Computed values

a single gas-phase pair of neutral Be and Zr atoms (lowest state found, impact parameter b = 0, vs. Ecm) was studied in scalar-relativistic ωB97M-V (remark: not checked against measurements), where its r_min at 1000 eV equals 0.3494 Å and its r_min at 3000 eV equals 0.206 Å.
*NH2N → *NHN + *H on the N/Ti-terminated TiN(100) facet was studied in rev-vdW-DF2 (remark: this method missed its lab check), where its Ea from the adsorbed reactant equals 0.95 eV.
Within HSE06, wurtzite Al0.67Sc0.33N with La on 2.08% of the cation sites (stress-free, one quasi-random Al31Sc16LaN48 cell) is found to have a stiffened longitudinal acoustic velocity along c of 8.67 km s⁻¹.
Within r2SCAN, slip by 1/6[11-2] on (111) in ZnS [F-43m] (in the glide set, under 2% tensile biaxial strain in the plane) is found to have a magnitude of the slip vector of 2.245 Å.
an isolated pair of neutral Ti and Kr atoms (lowest electronic state found, the interaction energy over the bare nuclei's repulsion) was studied in scalar-relativistic r2SCAN (remark: not checked against measurements), where its screening function of the repulsive pair potential at 0.6 Å equals 0.0411, its screening function of the repulsive pair potential at 0.7 Å equals 0.0298 and its screening function of the repulsive pair potential at 0.8 Å equals 0.0218.
Within HSE06-D3//r2SCAN+rVV10, Br2 adsorbed on Si(111), with one H on each top Si atom (coverage 0.87 per nm², intact) (remark: not checked against measurements; at best metastable, as a reacted form is lower in r2SCAN+rVV10) is found to have an adsorption energy (negative if bound) of -0.37 eV.
An O atom (bonded to 1 Ga and 2 Zn at 1.81 to 1.99 Å) in a-GaZnO (Ga:Zn = 1:5) (quenched structure 2, no defects) was studied in LAK on r2SCAN geometries (remark: such values missed their lab check; a learned potential made the glass), where its ¹⁷O NMR quadrupolar coupling parameter C_Q equals 3.21 MHz.
Within r2SCAN+rVV10//rev-vdW-DF2, the reaction NH* + O* → OH* + N* on Sc/Si-terminated ScSi(010) (axes c < a < b) (remark: the same calculation in rev-vdW-DF2 missed its lab check; the program warned about an electronic state; a lower minimum lies just before the saddle; the top lies below the separated reactants or products) is found to have an energy barrier measured from the isolated adsorbed reactants of 0.11 eV.
the electron-induced dipolar dissociation of gaseous HfCl4(AsH3) into Cl⁻ and HfCl3(AsH3)⁺ was studied in ωB97M-V//ωB97X-D3(BJ) (remark: not checked against measurements), where its reaction threshold energy from thermochemistry at 0 K equals 7.67 eV.
the gas-phase reaction Hf(NMe2)3(OtBu) → Hf(NMe2)3 + OtBu was studied in ωB97M(2)//PBE0-D3(BJ) (remark: not checked against measurements), where its bond dissociation enthalpy at 298 K equals 522.7 kJ mol⁻¹.
a 6-atom Sn cluster on α-cristobalite SiO2(101) with 4.9 single silanols per nm² (unreacted with the surface) was studied in rev-vdW-DF2 (remark: the same calculation in r2SCAN+rVV10 missed its lab check; the flat form isn't level), where its energy of the heaped or upright form less the flat-lying form equals -1.33 eV.
the elementary step CH3C(CH2)NCCH2* + * → CH3C(CH2)N* + CH2C* on Si-terminated NiSi2(111) was studied in harmonic transition-state theory on r2SCAN+rVV10//rev-vdW-DF2 (remark: the same calculation in rev-vdW-DF2 missed its lab check on barriers), where its log10 of the forward rate constant in s⁻¹ at 200 °C equals 0.8, its log10 of the forward rate constant in s⁻¹ at 300 °C equals 2.9, its log10 of the forward rate constant in s⁻¹ at 400 °C equals 4.4, its log10 of the reverse rate coefficient in s⁻¹ per surface site at 300 °C, for unit coverages of the reacting species equals 5.6 and its log10 γ at 300 °C, γ = reaction probability per gas-surface collision equals 0.0.
a vacuum-separated HfO2 (011) slab containing 8 cation layers and constructed from the monoclinic structure (space group P21/c) (after adsorption of 3 NH3 per 37 Å² on each of the two surfaces) was studied in r2SCAN+rVV10 (remark: not checked against measurements), where its surface stress along the 5.09 Å cell edge (tensile positive) equals -1.00 N/m, its surface stress σs perpendicular to the 5.09 Å cell vector (negative if compressive) equals 0.87 N/m and its magnitude of the surface stress fxy (x along the 5.09 Å cell edge) equals 0.41 N/m.
oxygen interstitial (O_i) in amorphous In-Zn oxide with In:Zn = 1:1 (site forming a peroxide in charge state 0, one O bonded to Zn (1.96 Å) and In (2.13 Å), the other to Zn (1.92 Å) and In (2.35 Å)) was studied in HSE06 (remark: a learned potential made the glass; not checked against measurements, and a related check on crystals missed; a single hole may be bound too weakly; one site in one model; a lower form of another sort isn't counted), where its effective correlation energy U_eff equals -0.63 eV.
the F_O defect in amorphous Ga2O3 (Ga–O bond distances of 1.86, 1.89 and 1.96 Å at this oxygen site before the defect is introduced) was studied in HSE06 (remark: a learned potential made the glass; not checked against measurements; one site in one model), where its reaction energy for filling the oxygen vacancy with ½F2 (charge state 0 → +1, Fermi level at the CBM, negative if favorable) equals -3.86 eV and its reaction energy for filling the oxygen vacancy with ½F2 (charge state +2 → +1, Fermi level at the CBM, negative if favorable) equals -5.07 eV.
polar orthorhombic ZrO2 (S.G. 29, Pca21), 1.56% O site vacancies, uncompensated (Zr32O63 supercell, +2% biaxial strain in the (111) film plane, monodomain, long axis in direction 1 and fluorite-referenced polarization in direction 3) was studied in r2SCAN+rVV10 (remark: not checked against measurements), where its stiffness tensor element c11 equals 306 GPa, its stiffness tensor element c22 equals 363 GPa, its stiffness tensor element c33 equals 353 GPa, its stiffness tensor element c23 equals 110 GPa, its stiffness tensor element c13 equals 81 GPa and its stiffness tensor element c12 equals 109 GPa.